First-principles data

formula	system	method	remark	result
bare Ru(0001) slab	tricarbonyl(trimethylenemethane)ruthenium adsorbed on a full inhibitor layer of 1,2,4-triazole (bound by triazole → C2H3N3*; 3.8 per nm²), less one molecule per cell,, simulation cell cross-section 1.57 nm²	transition-state theory on rev-vdW-DF2//r2SCAN+rVV10	not checked against measurements; it binds more strongly between the inhibitors; with estimated vibrations	activation energy of non-dissociative desorption at 250 °C (Arrhenius) 0.54 eV; log10 of the rate constant for non-dissociative desorption in s⁻¹ at 150 °C 11.1; log10 of the rate constant for non-dissociative desorption in s⁻¹ at 250 °C 12.3
bare Ta(110) slab	MoCl5 adsorbed, simulation cell cross-section 1.23 nm²	transition-state theory on optB88-vdW//r2SCAN+rVV10	not checked against measurements; a lower, reacted state exists	activation energy of non-dissociative desorption at 250 °C (Arrhenius) 7.46 eV; log10 of the rate constant for non-dissociative desorption in s⁻¹ at 150 °C -69.9; log10 of the rate constant for non-dissociative desorption in s⁻¹ at 250 °C -52.9; log10 of the rate constant for non-dissociative desorption in s⁻¹ at 350 °C -41.4; log10 of the rate constant for non-dissociative desorption in s⁻¹ at 450 °C -33.1
NH₂/OH/NH-terminated amorphous Si₂N₂O (1.7, 3.4 and 3.4 groups/nm², respectively)	GeH4 adsorbed, simulation cell cross-section 1.18 nm²	transition-state theory on optB88-vdW//r2SCAN+rVV10	not checked against measurements; one patch of a glass that a learned potential made; the slab has a lower form	activation energy of non-dissociative desorption at 250 °C (Arrhenius) 0.22 eV; log10 of the rate constant for non-dissociative desorption in s⁻¹ at 150 °C 11.5; log10 of the rate constant for non-dissociative desorption in s⁻¹ at 250 °C 12.1; log10 of the rate constant for non-dissociative desorption in s⁻¹ at 350 °C 12.4; log10 of the rate constant for non-dissociative desorption in s⁻¹ at 450 °C 12.6
amorphous WO₃ with 4.1 OH/nm² (model of the native oxide on W)	tetraisopropoxohafnium adsorbed, simulation cell cross-section 1.46 nm²	transition-state theory on ωB97M-V//r2SCAN+rVV10	not checked against measurements; one patch of a glass that a learned potential made	activation energy of non-dissociative desorption at 250 °C (Arrhenius) 2.31 eV; log10 of the rate constant for non-dissociative desorption in s⁻¹ at 150 °C -4.5; log10 of the rate constant for non-dissociative desorption in s⁻¹ at 250 °C 0.8; log10 of the rate constant for non-dissociative desorption in s⁻¹ at 350 °C 4.4; log10 of the rate constant for non-dissociative desorption in s⁻¹ at 450 °C 6.9
bare (100) face of TiN	bis(ethylcyclopentadienyl)ruthenium adsorbed on a full inhibitor layer of CF3COOH (bound by CF3COOH → C2O2F3* + ½ H2; 5.6 per nm²), less one molecule per cell,, simulation cell cross-section 1.78 nm²	transition-state theory on optB88-vdW//r2SCAN+rVV10	not checked against measurements; with estimated vibrations	activation energy of non-dissociative desorption at 250 °C (Arrhenius) 0.78 eV; log10 of the rate constant for non-dissociative desorption in s⁻¹ at 150 °C 8.9; log10 of the rate constant for non-dissociative desorption in s⁻¹ at 250 °C 10.7; log10 of the rate constant for non-dissociative desorption in s⁻¹ at 350 °C 11.9
amorphous SiO₂ with 4.1×10¹⁴ OH/cm²	bis(ethylcyclopentadienyl)ruthenium adsorbed on a full inhibitor layer of acetylacetone (enol) (bound by Hacac → C5H7O2* + H*; 0.7 per nm²), simulation cell cross-section 1.45 nm²	transition-state theory on r2SCAN+rVV10	not checked against measurements; one patch of a glass that a learned potential made; the slab has a lower form; with estimated vibrations	activation energy of non-dissociative desorption at 250 °C (Arrhenius) 0.94 eV; log10 of the pre-exponential factor for molecular desorption in s⁻¹ at 250 °C 18.2; log10 of the rate constant for non-dissociative desorption in s⁻¹ at 150 °C 7.0; log10 of the rate constant for non-dissociative desorption in s⁻¹ at 250 °C 9.2; log10 of the rate constant for non-dissociative desorption in s⁻¹ at 350 °C 10.6
amorphous HfO₂ with 6.7×10¹⁴ OH/cm²	tetrakis(ethylmethylamido)hafnium adsorbed on a full inhibitor layer of (dimethylamino)trimethylsilane (bound by SiMe3(NMe2) + H* → SiC3H9* + C2H7N; 2.5 per nm²), simulation cell cross-section 1.19 nm²	transition-state theory on ωB97M-V//r2SCAN+rVV10	not checked against measurements; one patch of a glass that a learned potential made; with estimated vibrations	activation energy of non-dissociative desorption at 250 °C (Arrhenius) 1.02 eV; log10 of the rate constant for non-dissociative desorption in s⁻¹ at 150 °C 8.3; log10 of the rate constant for non-dissociative desorption in s⁻¹ at 250 °C 10.6; log10 of the rate constant for non-dissociative desorption in s⁻¹ at 350 °C 12.2
amorphous Si₃N₄, surface groups: 4.3 NH₂/nm² + 4.3 NH/nm²	tricarbonyl(trimethylenemethane)ruthenium adsorbed on a full inhibitor layer of butylamine (bound by BuNH2 → C4H11N*; 1.7 per nm²), simulation cell cross-section 1.16 nm²	transition-state theory on r2SCAN+rVV10	not checked against measurements; one patch of a glass that a learned potential made; the reference layer relaxed to a lower form; the slab has a lower form; with estimated vibrations	activation energy of non-dissociative desorption at 250 °C (Arrhenius) 0.67 eV; log10 of the pre-exponential factor for molecular desorption in s⁻¹ at 250 °C 17.6; log10 of the rate constant for non-dissociative desorption in s⁻¹ at 150 °C 9.6; log10 of the rate constant for non-dissociative desorption in s⁻¹ at 250 °C 11.1; log10 of the rate constant for non-dissociative desorption in s⁻¹ at 350 °C 12.1
bare Cu(111) slab	RuO4 adsorbed on a full inhibitor layer of pyridine (bound by pyridine → C5H4N* + ½ H2; 4.7 per nm²), simulation cell cross-section 1.48 nm²	transition-state theory on rev-vdW-DF2//r2SCAN+rVV10	not checked against measurements; the inhibitors move aside, over an unknown barrier; with estimated vibrations	activation energy of non-dissociative desorption at 250 °C (Arrhenius) 1.62 eV; log10 of the rate constant for non-dissociative desorption in s⁻¹ at 150 °C -2.3; log10 of the rate constant for non-dissociative desorption in s⁻¹ at 250 °C 1.4; log10 of the rate constant for non-dissociative desorption in s⁻¹ at 350 °C 3.9
amorphous Ta₂O₅ with 4.7×10¹⁴ OH/cm²	tetrakis(dimethylamido)hafnium adsorbed on a full inhibitor layer of ethanol (bound by EtOH + OH* → C2H5O* + H2O; 4.7 per nm²), less one molecule per cell,, simulation cell cross-section 1.27 nm²	transition-state theory on HSE06-D3(BJ)//r2SCAN+rVV10	not checked against measurements; one patch of a glass that a learned potential made; the slab has a lower form; with estimated vibrations	activation energy of non-dissociative desorption at 250 °C (Arrhenius) 1.63 eV; log10 of the rate constant for non-dissociative desorption in s⁻¹ at 150 °C 4.3; log10 of the rate constant for non-dissociative desorption in s⁻¹ at 250 °C 8.1; log10 of the rate constant for non-dissociative desorption in s⁻¹ at 350 °C 10.6
bare W(110) slab	isopropoxodimethylaluminium adsorbed on a full inhibitor layer of aniline (bound by aniline → C6H6N* + ½ H2; 2.0 per nm²), less one molecule per cell,, simulation cell cross-section 1.48 nm²	transition-state theory on optB88-vdW//r2SCAN+rVV10	not checked against measurements; with estimated vibrations	activation energy of non-dissociative desorption at 250 °C (Arrhenius) 2.36 eV; log10 of the rate constant for non-dissociative desorption in s⁻¹ at 150 °C -8.3; log10 of the rate constant for non-dissociative desorption in s⁻¹ at 250 °C -2.9; log10 of the rate constant for non-dissociative desorption in s⁻¹ at 350 °C 0.8
amorphous MoO₃ slab with a surface OH density of 4.1 per nm², modeling the native oxide on molybdenum	tricarbonyl(trimethylenemethane)ruthenium adsorbed on a full inhibitor layer of acetic acid (bound by AcOH + OH* → C2H3O2* + H2O; 4.1 per nm²), simulation cell cross-section 1.46 nm²	transition-state theory on r2SCAN+rVV10	not checked against measurements; a structure isn't fully relaxed; one patch of a glass that a learned potential made; the reference layer relaxed to a lower form; with estimated vibrations	activation energy of non-dissociative desorption at 250 °C (Arrhenius) 0.50 eV; log10 of the pre-exponential factor for molecular desorption in s⁻¹ at 250 °C 17.6; log10 of the rate constant for non-dissociative desorption in s⁻¹ at 150 °C 11.6; log10 of the rate constant for non-dissociative desorption in s⁻¹ at 250 °C 12.8
AlN(0001) with 75% of the surface Al atoms bearing NH₂ and 25% bearing NH₃	dicarbonyl(methylcyclopentadienyl)(nitrosyl)molybdenum adsorbed, simulation cell cross-section 1.00 nm²	transition-state theory on optB88-vdW//r2SCAN+rVV10	not checked against measurements; the polar slab has an unscreened field	activation energy of non-dissociative desorption at 250 °C (Arrhenius) 0.72 eV; log10 of the rate constant for non-dissociative desorption in s⁻¹ at 150 °C 9.2; log10 of the rate constant for non-dissociative desorption in s⁻¹ at 250 °C 10.8; log10 of the rate constant for non-dissociative desorption in s⁻¹ at 350 °C 11.9; log10 of the rate constant for non-dissociative desorption in s⁻¹ at 450 °C 12.7
clean p(2×2)-reconstructed Ge(100) surface with asymmetric dimers	methylsilane adsorbed, simulation cell cross-section 1.28 nm²	transition-state theory on rev-vdW-DF2//r2SCAN+rVV10	this method missed its lab check on desorption	activation energy of non-dissociative desorption at 250 °C (Arrhenius) 0.32 eV; log10 of the rate constant for non-dissociative desorption in s⁻¹ at 150 °C 11.6; log10 of the rate constant for non-dissociative desorption in s⁻¹ at 250 °C 12.4; log10 of the rate constant for non-dissociative desorption in s⁻¹ at 350 °C 12.9; log10 of the rate constant for non-dissociative desorption in s⁻¹ at 450 °C 13.2
amorphous TiO₂ with 4.1×10¹⁴ OH/cm²	MoCl5 adsorbed, simulation cell cross-section 1.46 nm²	transition-state theory on HSE06-D3(BJ)//r2SCAN+rVV10	not checked against measurements; includes a surface proton's move; one patch of a glass that a learned potential made	activation energy of non-dissociative desorption at 250 °C (Arrhenius) 1.51 eV; log10 of the rate constant for non-dissociative desorption in s⁻¹ at 150 °C 0.3; log10 of the rate constant for non-dissociative desorption in s⁻¹ at 250 °C 3.8; log10 of the rate constant for non-dissociative desorption in s⁻¹ at 350 °C 6.1; log10 of the rate constant for non-dissociative desorption in s⁻¹ at 450 °C 7.7
bare Mo(110) slab	bis(ethylcyclopentadienyl)ruthenium adsorbed on a full inhibitor layer of pyridine (bound by pyridine → C5H4N* + ½ H2; 4.6 per nm²), less one molecule per cell,, simulation cell cross-section 1.54 nm²	transition-state theory on optB88-vdW//r2SCAN+rVV10	not checked against measurements; with estimated vibrations	activation energy of non-dissociative desorption at 250 °C (Arrhenius) 0.99 eV; log10 of the rate constant for non-dissociative desorption in s⁻¹ at 150 °C 6.5; log10 of the rate constant for non-dissociative desorption in s⁻¹ at 250 °C 8.7; log10 of the rate constant for non-dissociative desorption in s⁻¹ at 350 °C 10.2